Relaxed structures from a DFT study of CO2 adsorbed on Si-terminated tetragonal MoSi2(112) precovered with 9.7 CO per nm²

They can include metastable forms and reference structures, such as a clean host or a free molecule. Learned potentials proposed many of the starting structures, and made any amorphous part.

A slab (C13Mo24O14Si60), relaxed in rev-vdW-DF2 with the first 48 atoms held:
111
Lattice="12.8556 0 0 -3.222 9.6417 0 0 0 27.5" pbc="T T F"
Si 3.178 3.18 6
Si 9.606 3.18 6
Si -0.039 6.394 6
Si 6.389 6.394 6
Si 3.172 9.608 6
Si 9.6 9.608 6
Si 5.609 2.397 6.673
Si 12.036 2.397 6.673
Si 2.392 5.611 6.673
Si 8.82 5.611 6.673
Si -0.825 8.825 6.673
Si 5.603 8.825 6.673
Mo 1.581 1.583 7.321
Mo 8.009 1.583 7.321
Mo 4.793 4.797 7.321
Mo 11.22 4.797 7.321
Mo 1.576 8.011 7.321
Mo 8.004 8.011 7.321
Si 3.982 0.769 7.968
Si 10.41 0.769 7.968
Si 0.765 3.983 7.968
Si 7.193 3.983 7.968
Si 3.977 7.197 7.968
Si 10.404 7.197 7.968
Si 3.196 3.199 8.641
Si 9.624 3.199 8.641
Si -0.02 6.413 8.641
Si 6.407 6.413 8.641
Si 3.191 9.627 8.641
Si 9.619 9.627 8.641
Mo 5.597 2.385 9.289
Mo 12.024 2.385 9.289
Mo 2.38 5.599 9.289
Mo 8.808 5.599 9.289
Mo -0.836 8.813 9.289
Mo 5.591 8.813 9.289
Si 1.57 1.571 9.937
Si 7.997 1.571 9.937
Si 4.781 4.785 9.937
Si 11.209 4.785 9.937
Si 1.564 7.999 9.937
Si 7.992 7.999 9.937
Si 4 0.787 10.609
Si 10.428 0.787 10.609
Si 0.784 4.001 10.609
Si 7.212 4.001 10.609
Si 3.995 7.215 10.609
Si 10.423 7.215 10.609
Mo 3.22 3.193 11.302
Mo 9.593 3.177 11.326
Mo -0.049 6.425 11.322
Mo 6.392 6.401 11.295
Mo 3.163 9.611 11.306
Mo 9.62 9.622 11.294
Si 2.396 5.58 11.831
Si 5.512 8.928 11.785
Si 5.59 2.39 11.946
Si 8.845 5.536 11.895
Si -0.85 8.859 11.927
Si 12.051 2.353 12.042
Si 8.146 7.976 12.33
Si 4.855 4.792 12.609
Si 8.016 1.618 12.689
Si 11.241 4.809 12.687
Si 1.546 7.991 12.659
Si 1.531 1.562 12.878
Mo 10.352 0.698 13.182
Mo 0.806 4.07 13.155
Mo 4.057 0.764 13.311
Mo 10.382 7.258 13.313
Mo 7.282 4.077 13.391
Mo 4.011 7.155 13.354
Si 6.312 7.913 13.755
Si 3.19 9.553 13.813
Si 9.805 3.099 13.884
Si 0.083 6.356 13.923
Si 9.323 9.476 13.898
Si 3.074 3.201 14.007
Si 8.172 6.392 14.318
Si 2.336 5.628 14.395
Si 5.631 2.497 14.549
Si -0.919 8.95 14.676
C 0.676 1.015 14.88
Si 5.672 5.642 14.931
Si -0.004 2.757 15.034
C 10.587 6.328 15.073
C 10.256 0.362 15.174
C 4.165 0.612 15.314
C 7.805 3.829 15.314
C 3.768 7.733 15.268
C 6.814 1.196 15.364
C 4.305 3.507 15.356
C 0.046 7.544 15.512
C 10.969 3.004 15.591
O 1.569 0.402 15.765
O 4.684 4.678 15.949
O 8.03 6.691 16.012
O 10.694 5.827 16.121
O 10.261 0.139 16.314
O 7.45 1.012 16.348
C 2.257 5.463 16.28
C 6.727 6.458 16.404
O 3.68 7.94 16.411
O 4.317 0.535 16.47
O 7.984 3.765 16.461
O 0.486 7.305 16.608
O 10.56 2.992 16.711
C 0.605 2.78 16.939
O 2.256 5.213 17.397
O 6.327 6.691 17.51
O 0.888 2.561 18.013

A slab (C13Mo24O14Si60), relaxed in rev-vdW-DF2 with the first 48 atoms held:
111
Lattice="12.8556 0 0 -3.222 9.6417 0 0 0 27.5" pbc="T T F"
Si 3.178 3.18 6
Si 9.606 3.18 6
Si -0.039 6.394 6
Si 6.389 6.394 6
Si 3.172 9.608 6
Si 9.6 9.608 6
Si 5.609 2.397 6.673
Si 12.036 2.397 6.673
Si 2.392 5.611 6.673
Si 8.82 5.611 6.673
Si -0.825 8.825 6.673
Si 5.603 8.825 6.673
Mo 1.581 1.583 7.321
Mo 8.009 1.583 7.321
Mo 4.793 4.797 7.321
Mo 11.22 4.797 7.321
Mo 1.576 8.011 7.321
Mo 8.004 8.011 7.321
Si 3.982 0.769 7.968
Si 10.41 0.769 7.968
Si 0.765 3.983 7.968
Si 7.193 3.983 7.968
Si 3.977 7.197 7.968
Si 10.404 7.197 7.968
Si 3.196 3.199 8.641
Si 9.624 3.199 8.641
Si -0.02 6.413 8.641
Si 6.407 6.413 8.641
Si 3.191 9.627 8.641
Si 9.619 9.627 8.641
Mo 5.597 2.385 9.289
Mo 12.024 2.385 9.289
Mo 2.38 5.599 9.289
Mo 8.808 5.599 9.289
Mo -0.836 8.813 9.289
Mo 5.591 8.813 9.289
Si 1.57 1.571 9.937
Si 7.997 1.571 9.937
Si 4.781 4.785 9.937
Si 11.209 4.785 9.937
Si 1.564 7.999 9.937
Si 7.992 7.999 9.937
Si 4 0.787 10.609
Si 10.428 0.787 10.609
Si 0.784 4.001 10.609
Si 7.212 4.001 10.609
Si 3.995 7.215 10.609
Si 10.423 7.215 10.609
Mo 3.221 3.2 11.288
Mo 9.593 3.168 11.326
Mo -0.064 6.417 11.318
Mo 6.387 6.402 11.296
Mo 3.168 9.61 11.304
Mo 9.624 9.614 11.298
Si 5.511 8.933 11.784
Si 5.598 2.402 11.94
Si 8.836 5.526 11.895
Si 2.397 5.576 11.855
Si -0.839 8.858 11.939
Si 12.067 2.337 12.045
Si 8.146 7.975 12.334
Si 4.846 4.798 12.61
Si 11.21 4.764 12.639
Si 8.03 1.623 12.707
Si 1.531 8.006 12.669
Si 1.556 1.527 12.888
Mo 10.37 0.686 13.188
Mo 0.836 4.063 13.155
Mo 4.083 0.797 13.275
Mo 10.389 7.236 13.312
Mo 7.275 4.075 13.389
Mo 3.977 7.163 13.355
Si 6.3 7.907 13.747
Si 3.207 9.584 13.809
Si 9.903 3.071 13.914
Si -0.107 6.217 13.912
Si 9.348 9.463 13.906
Si 3.084 3.171 13.976
Si 8.141 6.377 14.298
Si 2.289 5.66 14.442
Si 5.607 2.526 14.563
Si -0.78 8.763 14.674
C 0.798 0.948 14.865
Si 5.636 5.63 14.942
Si 0.175 2.714 15.078
C 10.544 6.394 15.132
C 10.266 0.373 15.183
C 4.206 0.555 15.269
C 7.896 3.825 15.288
C 0.197 7.319 15.325
C 3.857 7.753 15.283
C 6.806 1.243 15.389
C 4.254 3.531 15.355
O 1.668 0.243 15.711
C 11.125 2.996 15.658
O 4.576 4.721 15.937
O 8.001 6.694 15.99
O 10.605 5.907 16.187
O 10.259 0.164 16.326
C 1.796 5.955 16.315
O 4.37 0.443 16.421
O 7.448 1.062 16.366
O 8.107 3.767 16.431
C 6.714 6.432 16.409
O 0.969 7.119 16.423
O 3.873 7.996 16.418
O 10.727 3.043 16.772
C 0.911 2.758 16.942
O 2.005 5.292 17.288
O 6.343 6.622 17.531
O 1.255 2.472 17.981

A slab (C13Mo24O14Si60), relaxed in rev-vdW-DF2 with the first 48 atoms held:
111
Lattice="12.8556 0 0 -3.222 9.6417 0 0 0 27.5" pbc="T T F"
Si 3.178 3.18 6
Si 9.606 3.18 6
Si -0.039 6.394 6
Si 6.389 6.394 6
Si 3.172 9.608 6
Si 9.6 9.608 6
Si 5.609 2.397 6.673
Si 12.036 2.397 6.673
Si 2.392 5.611 6.673
Si 8.82 5.611 6.673
Si -0.825 8.825 6.673
Si 5.603 8.825 6.673
Mo 1.581 1.583 7.321
Mo 8.009 1.583 7.321
Mo 4.793 4.797 7.321
Mo 11.22 4.797 7.321
Mo 1.576 8.011 7.321
Mo 8.004 8.011 7.321
Si 3.982 0.769 7.968
Si 10.41 0.769 7.968
Si 0.765 3.983 7.968
Si 7.193 3.983 7.968
Si 3.977 7.197 7.968
Si 10.404 7.197 7.968
Si 3.196 3.199 8.641
Si 9.624 3.199 8.641
Si -0.02 6.413 8.641
Si 6.407 6.413 8.641
Si 3.191 9.627 8.641
Si 9.619 9.627 8.641
Mo 5.597 2.385 9.289
Mo 12.024 2.385 9.289
Mo 2.38 5.599 9.289
Mo 8.808 5.599 9.289
Mo -0.836 8.813 9.289
Mo 5.591 8.813 9.289
Si 1.57 1.571 9.937
Si 7.997 1.571 9.937
Si 4.781 4.785 9.937
Si 11.209 4.785 9.937
Si 1.564 7.999 9.937
Si 7.992 7.999 9.937
Si 4 0.787 10.609
Si 10.428 0.787 10.609
Si 0.784 4.001 10.609
Si 7.212 4.001 10.609
Si 3.995 7.215 10.609
Si 10.423 7.215 10.609
Mo 3.222 3.173 11.321
Mo 9.596 3.165 11.322
Mo -0.048 6.429 11.31
Mo 6.404 6.4 11.318
Mo 3.167 9.605 11.337
Mo 9.613 9.63 11.257
Si 8.915 5.533 11.821
Si 2.379 5.604 11.845
Si 5.598 2.384 11.942
Si 12.024 2.42 11.917
Si 5.551 8.831 11.906
Si -0.842 8.809 11.951
Si 8.013 8.202 12.414
Si 4.832 4.805 12.621
Si 1.561 1.587 12.685
Si 8.05 1.595 12.666
Si 11.234 4.842 12.714
Si 1.54 7.983 12.689
Mo 0.777 4.011 13.097
Mo 10.447 0.808 13.295
Mo 7.212 4.007 13.347
Mo 10.332 7.267 13.258
Mo 4.013 0.8 13.403
Mo 4.031 7.191 13.437
Si 12.809 0.022 13.777
Si 7.838 6.378 13.799
Si 3.209 9.585 13.822
Si 3.099 3.163 13.87
Si 9.741 3.21 13.885
Si 0.035 6.311 13.898
Si 6.234 8.257 14.346
Si 2.445 5.387 14.416
Si -0.223 2.374 14.679
Si 5.582 2.579 14.689
Si -1.045 9.084 14.706
Si 5.653 5.729 14.969
C 7.896 3.898 15.248
C 10.053 6.686 15.181
C 10.268 0.779 15.32
C 6.819 1.219 15.348
C 3.589 7.694 15.325
C 4.258 0.399 15.364
C 11.187 3.413 15.529
C -0.171 7.501 15.48
C 6.428 7.272 16.052
C 1.306 0.276 16.304
O 7.466 1.027 16.328
C 0.776 1.779 16.291
C 4.905 3.459 16.303
O 5.056 4.833 16.275
C 2.309 5.209 16.302
O 9.864 6.418 16.291
O 8.119 3.899 16.392
O 4.43 0.194 16.498
O 10.281 0.78 16.48
O 3.386 7.887 16.456
O 11.01 3.9 16.582
O 0.034 7.145 16.605
O 6.912 7.385 17.128
O 0.97 2.499 17.234
O 4.364 2.921 17.231
O -2.213 9.225 17.245
O 2.186 5.11 17.429

A slab (C13Mo24O14Si60), relaxed in rev-vdW-DF2 with the first 48 atoms held:
111
Lattice="12.8556 0 0 -3.222 9.6417 0 0 0 27.5" pbc="T T F"
Si 3.178 3.18 6
Si 9.606 3.18 6
Si -0.039 6.394 6
Si 6.389 6.394 6
Si 3.172 9.608 6
Si 9.6 9.608 6
Si 5.609 2.397 6.673
Si 12.036 2.397 6.673
Si 2.392 5.611 6.673
Si 8.82 5.611 6.673
Si -0.825 8.825 6.673
Si 5.603 8.825 6.673
Mo 1.581 1.583 7.321
Mo 8.009 1.583 7.321
Mo 4.793 4.797 7.321
Mo 11.22 4.797 7.321
Mo 1.576 8.011 7.321
Mo 8.004 8.011 7.321
Si 3.982 0.769 7.968
Si 10.41 0.769 7.968
Si 0.765 3.983 7.968
Si 7.193 3.983 7.968
Si 3.977 7.197 7.968
Si 10.404 7.197 7.968
Si 3.196 3.199 8.641
Si 9.624 3.199 8.641
Si -0.02 6.413 8.641
Si 6.407 6.413 8.641
Si 3.191 9.627 8.641
Si 9.619 9.627 8.641
Mo 5.597 2.385 9.289
Mo 12.024 2.385 9.289
Mo 2.38 5.599 9.289
Mo 8.808 5.599 9.289
Mo -0.836 8.813 9.289
Mo 5.591 8.813 9.289
Si 1.57 1.571 9.937
Si 7.997 1.571 9.937
Si 4.781 4.785 9.937
Si 11.209 4.785 9.937
Si 1.564 7.999 9.937
Si 7.992 7.999 9.937
Si 4 0.787 10.609
Si 10.428 0.787 10.609
Si 0.784 4.001 10.609
Si 7.212 4.001 10.609
Si 3.995 7.215 10.609
Si 10.423 7.215 10.609
Mo 12.833 0.01 11.291
Mo 3.204 3.18 11.31
Mo 9.591 3.16 11.307
Mo -0.053 6.412 11.327
Mo 6.405 6.406 11.306
Mo 3.177 9.609 11.332
Si 8.904 5.527 11.804
Si 2.385 5.578 11.837
Si 5.583 2.393 11.942
Si 12.026 2.43 11.867
Si -0.841 8.801 11.908
Si 5.548 8.832 11.908
Si 7.994 8.22 12.409
Si 1.563 1.614 12.643
Si 4.816 4.823 12.616
Si 8.037 1.594 12.672
Si 11.216 4.821 12.725
Si 1.517 7.992 12.713
Mo 0.781 4.012 13.151
Mo 10.305 7.25 13.224
Mo 4.006 0.792 13.333
Mo 7.22 4.016 13.349
Mo 10.475 0.849 13.354
Mo 4.026 7.217 13.388
Si 7.809 6.386 13.777
Si 9.643 3.289 13.9
Si 3.168 9.616 13.85
Si 9.578 9.63 13.89
Si 3.002 3.219 14.049
Si -0.09 6.389 14.015
Si 2.159 5.76 14.356
Si 6.243 8.244 14.375
Si -1.06 9.025 14.474
Si -0.549 2.471 14.572
Si 5.547 2.531 14.558
Si 5.524 5.762 14.934
C 9.955 6.678 15.111
C 3.896 0.731 15.344
C 10.001 0.848 15.32
C 4.252 3.579 15.348
C 7.627 3.962 15.325
C 3.566 7.763 15.261
C 6.63 1.238 15.48
C 10.913 3.466 15.552
C -0.344 7.634 15.655
O 4.628 4.747 15.971
C 0.471 2.097 16.142
C 6.305 7.235 16.084
C 2.019 5.408 16.207
O 9.76 6.418 16.23
O 3.33 7.935 16.395
O 3.9 0.699 16.512
O 9.847 0.887 16.47
O 7.091 1.015 16.548
O 7.811 3.957 16.473
O 10.77 3.912 16.638
O -0.223 7.412 16.816
O 1.02 2.166 17.146
O 6.738 7.31 17.19
O 9.277 9.144 17.162
O 1.796 5.162 17.302
C 9.233 8.534 18.165
O 9.204 7.94 19.164

A slab (C13Mo24O14Si60), relaxed in rev-vdW-DF2 with the first 48 atoms held:
111
Lattice="12.8556 0 0 -3.222 9.6417 0 0 0 27.5" pbc="T T F"
Si 3.178 3.18 6
Si 9.606 3.18 6
Si -0.039 6.394 6
Si 6.389 6.394 6
Si 3.172 9.608 6
Si 9.6 9.608 6
Si 5.609 2.397 6.673
Si 12.036 2.397 6.673
Si 2.392 5.611 6.673
Si 8.82 5.611 6.673
Si -0.825 8.825 6.673
Si 5.603 8.825 6.673
Mo 1.581 1.583 7.321
Mo 8.009 1.583 7.321
Mo 4.793 4.797 7.321
Mo 11.22 4.797 7.321
Mo 1.576 8.011 7.321
Mo 8.004 8.011 7.321
Si 3.982 0.769 7.968
Si 10.41 0.769 7.968
Si 0.765 3.983 7.968
Si 7.193 3.983 7.968
Si 3.977 7.197 7.968
Si 10.404 7.197 7.968
Si 3.196 3.199 8.641
Si 9.624 3.199 8.641
Si -0.02 6.413 8.641
Si 6.407 6.413 8.641
Si 3.191 9.627 8.641
Si 9.619 9.627 8.641
Mo 5.597 2.385 9.289
Mo 12.024 2.385 9.289
Mo 2.38 5.599 9.289
Mo 8.808 5.599 9.289
Mo -0.836 8.813 9.289
Mo 5.591 8.813 9.289
Si 1.57 1.571 9.937
Si 7.997 1.571 9.937
Si 4.781 4.785 9.937
Si 11.209 4.785 9.937
Si 1.564 7.999 9.937
Si 7.992 7.999 9.937
Si 4 0.787 10.609
Si 10.428 0.787 10.609
Si 0.784 4.001 10.609
Si 7.212 4.001 10.609
Si 3.995 7.215 10.609
Si 10.423 7.215 10.609
Mo 12.833 0.01 11.291
Mo 3.204 3.18 11.31
Mo 9.592 3.16 11.308
Mo -0.053 6.412 11.326
Mo 6.405 6.406 11.306
Mo 3.176 9.609 11.332
Si 8.903 5.527 11.805
Si 2.385 5.578 11.837
Si 5.582 2.393 11.942
Si 12.026 2.43 11.867
Si -0.841 8.801 11.909
Si 5.548 8.831 11.908
Si 7.994 8.219 12.408
Si 1.563 1.614 12.642
Si 4.816 4.824 12.617
Si 8.036 1.593 12.671
Si 11.216 4.822 12.723
Si 1.517 7.992 12.712
Mo 0.78 4.011 13.15
Mo 10.305 7.249 13.225
Mo 4.005 0.792 13.333
Mo 7.22 4.016 13.349
Mo 10.472 0.848 13.351
Mo 4.025 7.218 13.388
Si 7.807 6.386 13.778
Si 9.642 3.287 13.898
Si 3.168 9.617 13.851
Si 9.577 9.63 13.891
Si 3.001 3.219 14.05
Si -0.09 6.389 14.015
Si 2.159 5.759 14.357
Si 6.242 8.245 14.374
Si -1.06 9.025 14.474
Si -0.547 2.466 14.57
Si 5.546 2.532 14.557
Si 5.523 5.765 14.936
C 9.951 6.683 15.114
C 3.895 0.73 15.344
C 9.993 0.855 15.315
C 4.252 3.579 15.348
C 7.628 3.964 15.325
C 3.564 7.763 15.261
C 6.626 1.24 15.484
C 10.914 3.47 15.54
C -0.343 7.634 15.654
O 4.629 4.748 15.972
C 0.468 2.103 16.146
C 6.299 7.239 16.086
C 2.021 5.409 16.208
O 9.754 6.429 16.234
O 3.327 7.936 16.395
O 3.9 0.7 16.512
O 9.834 0.898 16.465
O 7.814 3.96 16.472
O 7.083 1.015 16.553
O 10.777 3.926 16.623
O -0.221 7.41 16.814
O 1.023 2.166 17.146
O 6.728 7.315 17.194
O 9.255 9.154 17.154
O 1.802 5.162 17.304
C 9.198 8.562 18.167
O 9.157 7.985 19.176

A slab (C13Mo24O14Si60), relaxed in rev-vdW-DF2 with the first 48 atoms held:
111
Lattice="12.8556 0 0 -3.222 9.6417 0 0 0 27.5" pbc="T T F"
Si 3.178 3.18 6
Si 9.606 3.18 6
Si -0.039 6.394 6
Si 6.389 6.394 6
Si 3.172 9.608 6
Si 9.6 9.608 6
Si 5.609 2.397 6.673
Si 12.036 2.397 6.673
Si 2.392 5.611 6.673
Si 8.82 5.611 6.673
Si -0.825 8.825 6.673
Si 5.603 8.825 6.673
Mo 1.581 1.583 7.321
Mo 8.009 1.583 7.321
Mo 4.793 4.797 7.321
Mo 11.22 4.797 7.321
Mo 1.576 8.011 7.321
Mo 8.004 8.011 7.321
Si 3.982 0.769 7.968
Si 10.41 0.769 7.968
Si 0.765 3.983 7.968
Si 7.193 3.983 7.968
Si 3.977 7.197 7.968
Si 10.404 7.197 7.968
Si 3.196 3.199 8.641
Si 9.624 3.199 8.641
Si -0.02 6.413 8.641
Si 6.407 6.413 8.641
Si 3.191 9.627 8.641
Si 9.619 9.627 8.641
Mo 5.597 2.385 9.289
Mo 12.024 2.385 9.289
Mo 2.38 5.599 9.289
Mo 8.808 5.599 9.289
Mo -0.836 8.813 9.289
Mo 5.591 8.813 9.289
Si 1.57 1.571 9.937
Si 7.997 1.571 9.937
Si 4.781 4.785 9.937
Si 11.209 4.785 9.937
Si 1.564 7.999 9.937
Si 7.992 7.999 9.937
Si 4 0.787 10.609
Si 10.428 0.787 10.609
Si 0.784 4.001 10.609
Si 7.212 4.001 10.609
Si 3.995 7.215 10.609
Si 10.423 7.215 10.609
Mo 3.164 3.212 11.327
Mo 9.607 3.18 11.326
Mo -0.008 6.394 11.264
Mo 6.369 6.394 11.306
Mo 3.201 9.608 11.313
Mo 9.595 9.615 11.277
Si -0.725 2.322 11.83
Si 5.585 2.386 11.922
Si 2.36 5.582 11.931
Si 5.606 8.841 11.884
Si -0.842 8.864 11.964
Si 8.773 5.558 12.083
Si 11.165 4.998 12.457
Si 4.752 4.82 12.625
Si 1.55 8.049 12.629
Si 8.082 7.983 12.603
Si 1.558 1.581 12.726
Si 8.081 1.628 12.704
Mo 10.472 0.736 13.232
Mo 4.02 0.82 13.215
Mo 0.669 4.034 13.242
Mo -2.355 7.305 13.184
Mo 7.108 4.037 13.424
Mo 4.055 7.276 13.387
Si 6.328 0.012 13.832
Si 10.863 3.118 13.764
Si 6.476 6.448 13.789
Si -0.04 6.474 13.766
Si 3.046 3.176 13.893
Si 9.581 9.581 13.858
Si 2.168 6.017 14.535
Si 5.33 2.421 14.636
Si 5.712 8.962 14.592
Si 9.159 4.28 14.958
Si -1.043 8.49 15
Si 7.579 1.878 15.074
C 10.86 0.969 15.185
C 0.144 3.862 15.198
C 0.544 9.561 15.21
C 6.628 4.694 15.254
C 10.323 6.686 15.278
C 4.286 6.97 15.348
C 6.975 7.729 15.325
C 1.129 0.466 15.399
C 2.898 4.46 15.486
O 9.749 5.638 15.824
C 8.13 0.247 16.105
O -1.861 7.401 16.163
O 7.71 7.594 16.249
O 4.224 0.251 16.301
O 11.051 1.078 16.331
O 1.095 1.276 16.27
O -0.15 3.907 16.321
C 1.595 6.85 16.335
C 8.671 3.082 16.394
O 6.399 4.927 16.383
C 5.084 2.337 16.531
O 4.418 6.845 16.501
O 2.954 4.115 16.63
O 7.963 0.042 17.262
O 1.148 6.709 17.376
O 8.806 2.933 17.56
O 5.23 2.48 17.661

A slab (C13Mo24O14Si60), relaxed in rev-vdW-DF2 with the first 48 atoms held:
111
Lattice="12.8556 0 0 -3.222 9.6417 0 0 0 27.5" pbc="T T F"
Si 3.178 3.18 6
Si 9.606 3.18 6
Si -0.039 6.394 6
Si 6.389 6.394 6
Si 3.172 9.608 6
Si 9.6 9.608 6
Si 5.609 2.397 6.673
Si 12.036 2.397 6.673
Si 2.392 5.611 6.673
Si 8.82 5.611 6.673
Si -0.825 8.825 6.673
Si 5.603 8.825 6.673
Mo 1.581 1.583 7.321
Mo 8.009 1.583 7.321
Mo 4.793 4.797 7.321
Mo 11.22 4.797 7.321
Mo 1.576 8.011 7.321
Mo 8.004 8.011 7.321
Si 3.982 0.769 7.968
Si 10.41 0.769 7.968
Si 0.765 3.983 7.968
Si 7.193 3.983 7.968
Si 3.977 7.197 7.968
Si 10.404 7.197 7.968
Si 3.196 3.199 8.641
Si 9.624 3.199 8.641
Si -0.02 6.413 8.641
Si 6.407 6.413 8.641
Si 3.191 9.627 8.641
Si 9.619 9.627 8.641
Mo 5.597 2.385 9.289
Mo 12.024 2.385 9.289
Mo 2.38 5.599 9.289
Mo 8.808 5.599 9.289
Mo -0.836 8.813 9.289
Mo 5.591 8.813 9.289
Si 1.57 1.571 9.937
Si 7.997 1.571 9.937
Si 4.781 4.785 9.937
Si 11.209 4.785 9.937
Si 1.564 7.999 9.937
Si 7.992 7.999 9.937
Si 4 0.787 10.609
Si 10.428 0.787 10.609
Si 0.784 4.001 10.609
Si 7.212 4.001 10.609
Si 3.995 7.215 10.609
Si 10.423 7.215 10.609
Mo 6.409 6.392 11.234
Mo 9.609 9.636 11.229
Mo 3.218 3.165 11.274
Mo 9.589 3.196 11.293
Mo -0.074 6.452 11.29
Mo 3.209 9.607 11.279
Si 5.645 2.318 11.825
Si 12.048 2.351 11.904
Si 8.783 5.603 11.879
Si 5.602 8.789 11.908
Si 2.356 5.52 12.022
Si -0.858 8.843 11.964
Si 4.75 4.92 12.526
Si 8.064 8.109 12.471
Si 8.02 1.571 12.634
Si 1.595 8.029 12.645
Si 1.584 1.692 12.693
Si 11.177 4.934 12.658
Mo 0.621 4.033 13.128
Mo 4.035 7.228 13.197
Mo 4.126 0.719 13.311
Mo 10.42 0.802 13.309
Mo 10.326 7.28 13.281
Mo 7.232 3.981 13.364
Si 9.654 3.244 13.757
Si 0.354 6.401 13.845
Si 3.277 9.608 13.851
Si 4.834 2.994 13.993
Si 8.334 6.07 14.341
C 2.107 1.155 14.413
Si 5.885 8.5 14.362
Si -0.581 2.311 14.463
C 11.32 3.972 14.533
Si -1.137 8.991 14.629
Si 5.705 5.89 14.742
C 3.087 7.012 14.942
Si 8.903 8.989 14.856
Si 2.184 3.693 15.045
C 9.965 1.293 15.187
C 7.114 3.159 15.185
C 7.067 7.272 15.182
C 4.635 0.608 15.263
C 4.03 4.053 15.262
Si -1.563 6.373 15.307
O 2.229 2.04 15.475
C 4.59 9.293 15.552
O 11.253 4.749 15.708
C -0.242 0.996 15.941
O 4.744 5.011 15.896
O 2.571 6.906 15.983
O 7.942 8.07 16.007
O 9.772 1.575 16.306
O 7.086 2.736 16.267
C 8.551 5.523 16.253
O 4.868 0.647 16.4
C -0.965 8.504 16.543
O 4.243 9.289 16.68
C 1.487 4.291 16.796
O -1.305 7.16 16.761
O -0.159 1.133 17.12
O 8.555 5.166 17.333
O -0.719 9.229 17.461
O 0.955 4.688 17.714

A slab (C12Mo24O12Si60), relaxed in rev-vdW-DF2 with the first 48 atoms held:
108
Lattice="12.8556 0 0 -3.222 9.6417 0 0 0 27.5" pbc="T T F"
Si 3.178 3.18 6
Si 9.606 3.18 6
Si -0.039 6.394 6
Si 6.389 6.394 6
Si 3.172 9.608 6
Si 9.6 9.608 6
Si 5.609 2.397 6.673
Si 12.036 2.397 6.673
Si 2.392 5.611 6.673
Si 8.82 5.611 6.673
Si -0.825 8.825 6.673
Si 5.603 8.825 6.673
Mo 1.581 1.583 7.321
Mo 8.009 1.583 7.321
Mo 4.793 4.797 7.321
Mo 11.22 4.797 7.321
Mo 1.576 8.011 7.321
Mo 8.004 8.011 7.321
Si 3.982 0.769 7.968
Si 10.41 0.769 7.968
Si 0.765 3.983 7.968
Si 7.193 3.983 7.968
Si 3.977 7.197 7.968
Si 10.404 7.197 7.968
Si 3.196 3.199 8.641
Si 9.624 3.199 8.641
Si -0.02 6.413 8.641
Si 6.407 6.413 8.641
Si 3.191 9.627 8.641
Si 9.619 9.627 8.641
Mo 5.597 2.385 9.289
Mo 12.024 2.385 9.289
Mo 2.38 5.599 9.289
Mo 8.808 5.599 9.289
Mo -0.836 8.813 9.289
Mo 5.591 8.813 9.289
Si 1.57 1.571 9.937
Si 7.997 1.571 9.937
Si 4.781 4.785 9.937
Si 11.209 4.785 9.937
Si 1.564 7.999 9.937
Si 7.992 7.999 9.937
Si 4 0.787 10.609
Si 10.428 0.787 10.609
Si 0.784 4.001 10.609
Si 7.212 4.001 10.609
Si 3.995 7.215 10.609
Si 10.423 7.215 10.609
Mo 12.851 0.004 11.287
Mo 3.218 3.195 11.311
Mo 9.598 3.158 11.315
Mo -0.06 6.423 11.336
Mo 3.159 9.609 11.308
Mo 6.41 6.413 11.392
Si 8.934 5.51 11.825
Si 2.373 5.589 11.828
Si 5.513 8.916 11.803
Si 5.593 2.374 11.94
Si -0.857 8.858 11.938
Si 12.061 2.372 12.03
Si 8.093 8.099 12.321
Si 4.794 4.764 12.494
Si 8.018 1.592 12.692
Si 11.239 4.805 12.735
Si 1.5 7.984 12.716
Si 1.546 1.576 12.885
Mo 10.357 0.698 13.211
Mo 0.816 4.074 13.168
Mo 4.063 0.78 13.344
Mo 7.277 4.006 13.339
Mo 4.004 7.185 13.34
Mo 10.336 7.278 13.301
Si 3.188 9.578 13.825
Si 9.826 3.114 13.901
Si 7.963 6.325 13.907
Si 6.265 8.004 13.913
Si 9.357 9.514 13.879
Si 3.087 3.224 14.021
Si -0.025 6.31 14.04
Si 2.254 5.747 14.381
Si 5.639 2.475 14.58
Si 5.534 5.526 14.63
Si -0.902 8.918 14.71
C 0.702 1.03 14.894
Si 0.043 2.772 15.071
C 10.209 6.498 15.144
C 10.37 0.467 15.217
C 3.838 7.793 15.243
C 4.193 0.546 15.338
C 7.824 3.913 15.275
C 6.86 1.215 15.389
C 4.365 3.573 15.356
C 11 3.122 15.636
C -0.157 7.421 15.664
O 1.573 0.39 15.777
O 4.763 4.763 15.964
C 2.301 5.547 16.246
O 10.119 6.101 16.235
O 7.562 1.061 16.332
O 10.46 0.281 16.364
O 7.981 3.943 16.427
O 3.829 7.979 16.396
O 4.375 0.435 16.489
O 10.607 3.271 16.747
O 0.032 7.189 16.83
C 0.697 2.887 16.909
O 2.282 5.485 17.391
O 0.949 2.828 18.015
